Simulation summary

Crystal, Symmetry, Case, Functional, Electron affinity [eV]
Hg₂ZnTe₃(010) surface, Imm2, 20.6 Å film, DFT-PBE, 4.6